Calculated properties

| Formula | Symmetry | Theory | Calculated energy band gap [eV] |
|---|---|---|---|
| RbInTe2 | I4/mcm | r2SCAN+rVV10 | 1.41 |